Computed values

We ran r²SCAN+rVV10 on one HF molecule in Si$_{30}$C$_{10}$O$_{55}$H$_{30}$ supercell representing OSG (SiCOH) with 1 terminal methyl per 3 Si (most favorable site in one cell, center to nearest glass atom 2.34 Å before insertion, shortest contact after insertion 1.63 Å for H–O) (remark: not checked against measurements; the glass is a bond-switching model) and found that its solution energy (from the free gas, negative if bound) is -0.61 eV and its zero-point correction to the solution energy is 0.07 eV. When B at an interstitial site (B$_\text{i}$) in rhodium monosilicide [Pnma, No. 62] (most stable site, B taken from α-rhombohedral B) is calculated with RPBE on rescaled r²SCAN geometries (remark: not checked against measurements), the solution energy (without zero-point energy) is 1.35 eV. When an excess Ru atom in non-crystalline In$_2$O$_3$ (charge state 0, ground-state site in each structural model, averaged over models) is calculated with DD-PBE0 on r²SCAN geometries (remark: not checked against measurements; a learned potential made the glass; charge or spin leaves the guest in some cells; an electronic state is unsure), the solution energy (against a free Ru atom) is -4.62 eV. We ran RPBE on r²SCAN geometries on Cu-site Mg (MgCu) in copper dialuminide [I4/mcm, No. 140] (remark: not checked against measurements) and found that its solution energy (against bulk Mg and bulk Cu) is 1.48 eV. We ran rev-vdW-DF2 on r²SCAN+rVV10 geometries on one H2O molecule in methyl-terminated OSG (SiCOH) with Me/Si = 1.0 (Si$_{22}$C$_{22}$O$_{33}$H$_{66}$ cell) (most favorable site in one cell, center to nearest glass atom 2.04 Å before insertion, shortest contact after insertion 1.90 Å for H–O) (remark: not checked against measurements; the glass is a bond-switching model) and found that its solution energy (from the free gas, negative if bound) is -0.48 eV. When an excess Ru atom in non-crystalline Zn$_2$SiO$_4$ (q = +3, midgap Fermi level, mean over the most stable site in each supercell) is calculated with r2SCAN meta-GGA (remark: not checked against measurements; a learned potential made the glass), the solution energy (against bulk Ru) is 2.38 eV and the solution energy (against a free Ru atom) is -3.90 eV. We ran RPBE on r²SCAN geometries on interstitial Co in TiN [Fm-3m] (remark: not checked against measurements) and found that its solution energy (against bulk Co) is 5.77 eV. We ran r2SCAN meta-GGA on Al-site In (InAl) in titanium trialuminide [I4/mmm, No. 139] (most favorable crystallographically distinct site, rich conditions limited only by the pure elements or spontaneous vacancies, no other intermetallics or compounds included) (remark: not checked against measurements) and found that its solution energy (Ti-rich, In from bulk In) is 0.16 eV and its solution energy (Al-rich, In from bulk In) is 0.74 eV. We ran PBEsol on r²SCAN geometries on Ti-site Si (SiTi) in Ti$_2$CN [I4$_1$/amd, No. 141] (chemically ordered alloy) (remark: not checked against measurements) and found that its solution energy (against bulk Si and bulk Ti) is 3.66 eV. We ran PBE0-D3(BJ) on r²SCAN+rVV10 geometries on one NO molecule in organosilicate glass (SiCOH) with two methyl groups to three Si (modelled as Si27C18O45H54) (at one cell's lowest site, centred 3.09 Å from the nearest atom of the undisturbed glass, closest contact O to H 2.63 Å) (remark: not checked against measurements; the glass is a bond-switching model; the search can miss sites where the gas takes an electron or reacts) and found that its solution energy (from the free gas, negative if bound) is -0.26 eV. When Ni at an interstitial site (Ni$_\text{i}$) in titanium(IV) carbide [Fm-3m, No. 225] is calculated with RPBE on r²SCAN geometries (remark: not checked against measurements), the solution energy (against bulk Ni) is 4.90 eV. We ran r²SCAN+rVV10 on one N2 molecule in densified SiO$_2$ glass (most favorable site in one cell, center to nearest glass atom 2.89 Å before insertion, shortest contact after insertion 2.78 Å for N–O) (remark: not checked against measurements; the glass is a bond-switching model) and found that its solution energy (from the free gas, negative if bound) is -0.15 eV and its zero-point correction to the solution energy is 0.04 eV. We ran RPBE on rescaled r²SCAN geometries on one H atom captured by the Al monovacancy in platinum dialuminide [Fm-3m, No. 225] (H adjacent to 1 Pt and 1 Al, including the cost of creating the Al vacancy, relative to gas-phase H$_2$ and pure aluminum) (remark: not checked against measurements) and found that its solution energy (without zero-point energy) is 2.32 eV and its solution energy (with zero-point energy from r2SCAN) is 2.34 eV. When one triplet O2 molecule in hydrogenated amorphous silicon carbonitride (SiCN:H) with 21% H (modelled as Si46N32C26H28) (at one cell's lowest site, centred 2.54 Å from the nearest atom of the undisturbed glass, closest contact O to H 2.47 Å) is calculated with rev-vdW-DF2 on r²SCAN+rVV10 geometries (remark: not checked against measurements; the glass is a bond-switching model; the search can miss sites where the gas takes an electron or reacts; for the intact gas, which may also react with the glass), the solution energy (from the free gas, negative if bound) is -0.31 eV. When Li on Ni's site in NiAl [Pm-3m] (rich limits set by the pure elements or spontaneous vacancies, ignoring other compounds) is calculated with PBEsol on r²SCAN geometries (remark: not checked against measurements), the solution energy (Ni-rich, Li from bulk Li) is 0.95 eV and the solution energy (Al-rich, Li from bulk Li) is -0.17 eV. We ran RPBE on r²SCAN geometries on Al-site Ga (GaAl) in scandium trialuminide [Pm-3m, No. 221] (remark: not checked against measurements) and found that its solution energy (against bulk Ga and bulk Al) is -0.03 eV.